DFT results

PBE0@PBE run on C2Si (space group P3m1) finished: computed E_gap = 2.88 eV
AM05 run on cubic Heusler Mn3Ge (remark: doubtful) finished: computed E_gap = 0.00 eV; vs experiment: Mn3Ge (phase not stated): band gap = 0 eV (a metal, no gap)